transition-state theory on rev-vdW-DF2//r²SCAN+rVV10 predicts that the reaction H2 → H* + H* (dissociative adsorption) on bare RuO2(110) (1.18 nm² cell) (remark: r2SCAN+rVV10 missed its lab check on barriers; its electronic state is in doubt; r2SCAN+rVV10's magnetism here may be an artefact) has a log10 of the surface reaction rate constant in s⁻¹, starting from the adsorbed state, at 300 °C of 9.8 and a log10 of the surface reaction rate constant in s⁻¹, starting from the adsorbed state, at 400 °C of 10.2.

r²SCAN gives Bi on Ni's site in amorphous Ni50Ta50 (mean over sites) (remark: not checked against measurements; a learned potential made the glass; only 2 sites gave a value) an E_sub with μ_Bi and μ_Ni set to the bulk elements of 2.56 eV.

HSE06 on r²SCAN geometries gives an In atom (bonded to 6 O; 3.39 Å from the defect) at an O vacancy (charge +2; the missing O was bonded to 2 In and 2 Zn; nearest metals In at 2.1 Å, Zn at 2.2 Å, In at 2.6 Å, Zn at 2.8 Å and In at 3.4 Å) in a-InGaZnO (In:Ga:Zn = 5:1:3) (remark: such values missed their lab check, which had only other elements; a learned potential made the glass) a ¹¹⁵In NMR quadrupolar coupling parameter C_Q of -194 MHz.

r²SCAN on HSE06 geometries predicts that Al on Zr's site next to F on O's site in HfZrO4 [Pc] (polar orthorhombic phase, Hf and Zr in alternate (001) planes, charge -1, spin 1/2, on the O site with 1 Hf and 2 Zr at a mean 2.11 Å, about C1 symmetry, nucleus: Hf with 7 O at 2.05 to 2.25 Å, 3.44 Å from the atom with the most spin) has a Voronoi atomic spin population ρ of 0.019 electrons.

rev-vdW-DF2 predicts that TiF4 adsorbed on Al-terminated γ-TiAl(110) precovered with 3.7 CH3CH(CH2)CH3 per nm² (simulation cell of 1.37 nm² in the surface plane) (remark: the surface itself rearranges; may include a further rebuilding of the surface) has a q_Bader(ads) of -2.11 e, a ΔWF on adsorption of 0.12 eV and a maximum harmonic vibrational wavenumber of the adsorbate of 492 1/cm.

r²SCAN predicts that a single layer of NbOI2-type TiOBr2 (high-symmetry nonpolar form, at the FE lattice parameters) (remark: not checked against measurements) has a total energy with respect to the polar structure of 230.62 meV per 8-atom cell.

PBEsol on r²SCAN geometries predicts that Fe on Ni's site in NiSi2 [Fm-3m] (rich limits set by the pure elements or spontaneous vacancies, ignoring other compounds) (remark: not checked against measurements) has a dissolution energy of Fe from bulk Fe (Ni-rich) of -0.83 eV and a dissolution energy of Fe from bulk Fe (Si-rich) of -2.18 eV.

rev-vdW-DF2//r²SCAN+rVV10 gives the reaction Sb(CH3)3(g) → Sb(CH3)2* + CH3* (dissociative adsorption) at the two atoms of one dimer (bare As and bare As) on clean β2(2×4) reconstruction of GaAs(001) (upper dimer, 2.55 nm² supercell) (remark: r2SCAN+rVV10 missed its lab check on barriers; a higher saddle may lie on the way; the adsorbed state is at another site) an activation energy with respect to the adsorbed reactant of 2.77 eV.

rev-vdW-DF2 gives inward diffusion of S at the Ru(0001) surface (1.7 S atoms/nm², from its most stable site on the surface to that 2.15 to 4.3 Å deep) (remark: not checked against measurements; the saddle leads to a state with a displaced host atom) an overall electronic energy barrier (w/o ZPVE) of 6.83 eV and a shift in activation energy due to zero-point vibrations of 0.01 eV.

r²SCAN gives an O atom (bonded to 1 In and 2 Ga; 3.79 Å from the defect) at an O vacancy (charge 0; the missing O was bonded to 1 In and 2 Ga; nearest metals In at 1.4 Å, Ga at 1.5 Å, Ga at 2.5 Å, In at 3.4 Å and Ga at 3.6 Å) in amorphous In-Ga oxide (In:Ga = 1:5) (remark: not checked against measurements; a learned potential made the glass; with the core hole its sign may differ) an O 1s BE shift (initial state only) vs. mean O BE of the defect-free film of -0.43 eV and a defect-induced initial-state shift in the O 1s binding energy of the same atom of -0.09 eV.

rev-vdW-DF2 gives a bilayer of α-In2Se3-type In2Te3 (fourfold side up) on α-In2Se3-type In2Te3 (fourfold side down) in AbBcA BcAaB stacking (stacking listed bottom to top, anions in uppercase) (remark: not checked against measurements; a layer's own planes slip at some shifts, so it may keep its form only by symmetry; sensitive to the choice of valence shells) a van der Waals gap (distance between facing atomic planes) of 2.831 Å.

collision-limit rate theory on PW6B95-D3(BJ)//ωB97X-D3(BJ) predicts that the exchange reaction SnCl2(g) + Ga(CH3)3(g) → Sn(CH3)Cl(g) + Ga(CH3)2Cl(g) (remark: not checked against measurements; no saddle was found, and the real rate may be far lower) has a log10 of an upper bound on the high-pressure-limit rate coefficient in cm³ molecule⁻¹ s⁻¹ at 100 °C of -10.4, a log10 of an upper bound on the high-pressure-limit rate coefficient in cm³ molecule⁻¹ s⁻¹ at 200 °C of -10.1, a log10 of an upper bound on the high-pressure-limit rate coefficient in cm³ molecule⁻¹ s⁻¹ at 300 °C of -10.0 and a log10 of an upper bound on the high-pressure-limit rate coefficient in cm³ molecule⁻¹ s⁻¹ at 400 °C of -9.8.

HSE06 predicts that the hafnium–magnesium complex (HfSi–MgSi) in β-N4Si3 [#176] (lowest-energy structure taken separately for each charge) (remark: the supercell may bias an open shell's anisotropy; not checked against measurements) has a hydrostatic strain-induced shift in formation energy for charge state q = -1 at ΔV/V = -1.5%, with E_F at the valence band maximum of 474 meV, a hydrostatic strain-induced shift in formation energy for charge state q = -1 at ΔV/V = +1.5%, with E_F at the valence band maximum of -474 meV, a strain-induced shift in formation energy under -2% in-plane biaxial strain on (001), q = -1, E_F = E_VBM of 780 meV, a strain-induced shift in formation energy under +2% in-plane biaxial strain on (001), q = -1, E_F = E_VBM of -918 meV, an E_form(ε = -1%) − E_form(ε = 0), uniaxial σ ∥ [100], q = -1, E_F = E_V, lowest-energy orientation of -9 meV and an E_form(ε = +1%) − E_form(ε = 0), uniaxial σ ∥ [100], q = -1, E_F = E_V, lowest-energy orientation of -287 meV.

HSE06 predicts that interstitial H near the interfaces of the Si(001)/SiO2/ZrO2 stack (2.1 Å into amorphous SiO2 from interface 2, the first SiO2/ZrO2 interface, bonded to 1 O at charge +1 and to 1 Zr at charge -1) (remark: one site in one model; shallow levels aren't counted) has an equilibrium charge state at E_F = E_VBM of Si of 1 e and a q(E_F = E_C), Si of -1 e.

LDA predicts that BaZrO3 perovskite (2 La_Ba + 1 Ba vacancy per 8 f.u.) (stress-free Pm cell, most stable ordering found, pseudocubic frame with a ≤ b ≤ c, single-domain state at 0 K, strain held fixed) (remark: the same calculation in r2SCAN+rVV10 missed its lab check; the cell is polar, so this may be a frozen ferroelectric's response) has an average static permittivity ⟨ε_s⟩ of 39.3, a static dielectric constant along a of 50.8, a b-axis static dielectric constant of 33.3 and a static permittivity ε_c of 33.9.

r²SCAN gives a Ga atom (bonded to 4 O; to 5 O without the defect; 2.95 Å from the defect) at interstitial H (charge +1; as a hydroxyl; nearest metals Ga at 2.4 Å, Ga at 2.5 Å, Ga at 2.5 Å, Ga at 2.6 Å and Ga at 3.0 Å) in amorphous form of Ga2O3 (remark: such values missed their lab check; a learned potential made the glass) a C_Q (e²qQ/h) of ⁷¹Ga of -18.4 MHz and a η_Q of 0.85.

LAK on r²SCAN geometries predicts that a Ga atom (bonded to 4 O at 1.82 to 1.89 Å) in amorphous gallium zinc oxide with an atomic Ga:Zn ratio of 5:1 (defect-free, melt-quenched sample 6) (remark: such values missed their lab check; a learned potential made the glass; the sign means little, as η is near 1) has a C_Q (e²qQ/h) of ⁷¹Ga of -14.1 MHz.

PBEsol ΔSCF on r²SCAN+rVV10 geometries predicts that a C atom (bonded to 3 C and Ru; one of 2 alike) of intact adsorbed Ru(EtCp)2 on amorphous HfO2 with 6.7 F atoms/nm² (coverage = 0.84/nm2) (remark: not checked against measurements; one small patch, and a learned potential made the glass; the surface is metastable, as it has a lower form) has a core-level C 1s binding-energy shift (relative to C bonded to 3 C and Ru in gaseous Ru(EtCp)2) of 0.20 eV.

HSE06 gives Si self-diffusion along the Σ5 (001) twist grain boundary in diamond-cubic Si (q = 0 e) (remark: not checked against measurements; not relaxed in its magnetic state) an activation energy in the easiest direction minus the bulk value of -0.95 eV.

r²SCAN ΔSCF on r²SCAN+rVV10 geometries predicts that a W atom (in CH3F4W; bonded to 4 F and C, and to O of the surface) of the adsorbed product of the step O-WF5* + AlMe3 → O-WMeF4* + AlMe2F (earlier: WF6 binds at O-H and loses F as HF) on α-cristobalite SiO2(101) with 4.9 single silanols per nm² (coverage 0.61 per nm²) (remark: not checked against measurements; the product may have lower forms; less sure for a transition metal in a compound) has an initial-state component of the W 4f7/2 binding energy shift with respect to W coordinated by 6 F atoms in gaseous WF6 of -1.41 eV.

r²SCAN predicts that bromine trapped by the silicon vacancy in hexagonal Si3Ti5 [#193] (bromine with 9 Ti and 2 Si in its coordination shell) has an energy quantum of the softest of the three localised bromine vibrations with the host held fixed of 17 meV, a Br vibrational energy ħω (middle of three modes, frozen host lattice) of 22 meV and a highest of the three localised-mode energies of bromine (frozen host) of 26 meV.

HSE06 on r²SCAN geometries gives an O atom (bonded to 2 Ga and 2 Zn; to 2 Ga and 1 Zn without the defect; 3.76 Å from the defect) at interstitial H (charge +1; as a hydroxyl; nearest metals Zn at 2.3 Å, Ga at 2.4 Å, Zn at 2.5 Å, Ga at 2.6 Å and Zn at 3.1 Å) in amorphous In-Ga-Zn oxide (In:Ga:Zn = 1:1:4) (remark: such values missed their lab check; a learned potential made the glass; includes a lasting rearrangement of the glass) a C_Q(¹⁷O) of 4.48 MHz.

rev-vdW-DF2 gives the reaction ScSi(s) + SiH3N(CH3)2(g) → ScN(s) + 2 SiC(s) + 9/2 H2(g) (remark: not checked against measurements) a ΔE_el for the reaction of -2.58 eV, a free energy change of the reaction at 200 °C, 1 bar of each gas of -4.87 eV, a free energy change of the reaction at 300 °C, 1 bar of each gas of -5.20 eV and a free energy change of the reaction at 400 °C, 1 bar of each gas of -5.53 eV.

r²SCAN predicts that a Si vacancy near the interface of SiO2 on relaxed Si0.75Ge0.25(001) (1.2 Å into the Si0.75Ge0.25 from interface 1, at a site bonded to 1 Ge + 1 O + 2 Si) (remark: one site in one model; one charge is only metastable; includes a wider rearrangement of the stack; the carrier is trapped on other atoms nearby; its rebonding leaves an atom further out short of a bond; the same calculation in HSE06 missed its lab check) has a thermodynamic charge transition level ε(+2/+1) referenced to the Si0.75Ge0.25 valence band maximum of -1.57 eV and a thermodynamic charge transition level ε(+1/0) referenced to the Si0.75Ge0.25 valence band maximum of -0.20 eV.